Calculated properties

Compound	Space group	Case	Functional	Remark	Result
rhombohedral Al₂CaSb₂	R3̄m, rhombohedral	temperature: 300	r2SCAN+rVV10	-	r2SCAN-BTE phonon thermal conductivity at room temperature, maximised over all directions 10.54 W/(m K); direction-averaged phonon thermal conductivity of the isotopically pure crystal at room temperature from the Boltzmann transport equation with r2SCAN 10.42 W/(m K); 4-phonon to total scattering rate ratio for heat-carrying modes (phonon BTE, r2SCAN, 300 K) 12.6 %; r2SCAN BTE mean free path Λ_50 at 50% thermal conductivity accumulation at room temperature 51.1 nm; lattice thermal conductivity along the a axis at room temperature from the Boltzmann transport equation with r2SCAN 10.54 W/(m K); lattice contribution to the thermal conductivity along b at room temperature (Boltzmann transport, r2SCAN meta-GGA) 10.54 W/(m K)
BeSiN2	P-4m2	temperature: 300	Boltzmann equation in r2SCAN	-	average lattice thermal conductivity at room temperature (r2SCAN) 271.4 W/(m K); κ_lat along the lowest-conductivity axis (T = 300 K, BTE, r²SCAN) 172.84 W/(m K); ratio of κ_L in the most conductive direction to that in the least conductive at room temperature (Boltzmann transport, r²SCAN) 1.86; average phonon linewidth-to-frequency ratio at room temperature from the Boltzmann transport equation with r2SCAN 0.13 %; r2SCAN BTE coherent share of κ_lat at room temperature 0.03 %
L10 CdPd	-	spin-orbit: if heavy	phonons alone in r2SCAN, at 300 K	-	phonon-limited electrical resistivity at room temperature (r2SCAN, including any spin-orbit correction) 3.27 micro-ohm cm; r2SCAN electron mean free path at room temperature, including any spin-orbit correction 38.0 nm
monoclinic InSb₂Se(201̄)	C2/m, monoclinic	-	r2SCAN+rVV10	-	ionization potential 4.92 eV
tetragonal Nb₄SiSb₂	I4/mcm, tetragonal	-	DFT (r2SCAN)	-	modulus of rigidity (G) 82 GPa; Young's modulus E 203 GPa
orthorhombic Ac₂Te₃S₂	Cmcm, orthorhombic	-	DFT (r2SCAN)	-	net magnetization 0.00 μB/atom
MgNiGeO4	Imma	temperature: 300	Boltzmann equation in r2SCAN+U+rVV10	without scattering by spins	average lattice thermal conductivity at room temperature (dispersion-corrected r2SCAN+U) 34.3 W/(m K); lattice thermal conductivity along the least conductive direction at room temperature (BTE, r2SCAN+U) 32.95 W/(m K); lattice thermal conductivity anisotropy κ_max/κ_min at room temperature (r2SCAN+U, BTE) 1.10
rhombohedral InAuO₂	R3̄m, rhombohedral	-	r2SCAN, with a core hole	-	mean E_B(O 1s) with the core hole included 529.98 eV; largest O 1s core-level shift between any two sites 0.00 eV
cubic Co₂₀Si₃B₆	Fm3̄m, cubic	-	DFT (r2SCAN)	-	calculated density 8.01 g/cc; energy relative to the most stable decomposition products 41 meV atom⁻¹; atomization energy per atom 5.20 eV per atom; density of states at the Fermi level 0.63 per eV per atom
orthorhombic CuTmO₃	Pnma, orthorhombic	-	r2SCAN+U+rVV10 with independent particles and r2SCAN+U+rVV10's gap, at long wavelengths	-	independent-particle birefringence Δn in the long-wavelength limit 0.228; static refractive index in the independent-particle approximation 3.27
rhombohedral Ti₃FeCu₃TbO₁₂	R3̄, rhombohedral	temperature: 300	Boltzmann equation in PET-OMat, on a structure that the potential relaxed and DFT didn't	without scattering by spins	κ_ph,b (300 K, MLIP + BTE) 3.01 W/(m K); κ_L along c at room temperature (MLIP-BTE) 3.01 W/(m K)
orthorhombic TlAu₂Na	Pmma, orthorhombic	-	DFT (r2SCAN)	-	bulk modulus K 42 GPa
Si	-	-	TASK	-	theoretical offset of the lowest direct gap above the band gap from the TASK meta-GGA 1.76 eV
orthorhombic Ir₈V₂Nb₃Ta₃Ge₈	Pmm2, orthorhombic	-	DFT (r2SCAN)	-	ΔH_f -0.67 eV per atom
tetragonal Mg₃GeSe₄(001)	P4/nmm, tetragonal	-	r2SCAN+rVV10	-	ionization potential 4.16 eV
trigonal In₂Bi₂Se₅	P3̄m1, trigonal	-	r2SCAN+rVV10, from the Fermi surface	-	mean intraband plasma frequency 1.54 eV